amorphous TiO2 with 4.1×10¹⁴ OH/cm², reaction OH* + aniline → NHPh* + H2O, 1.46 nm² cell, gas at 10 Pa by transition-state theory on ωB97M-V//r²SCAN+rVV10 (remark: r2SCAN+rVV10 missed its lab check on sticking probabilities; one patch of a glass that a learned potential made) → Arrhenius activation energy of the reaction from the adsorbed state at 250 °C 1.15 eV, lg(k/s⁻¹) for the reaction starting from the adsorbed state, 250 °C 1.5, common logarithm of the rate coefficient for the reverse process (per second) at 250 °C 6.6, log10 of the fraction of impinging molecules that react at 250 °C -4.5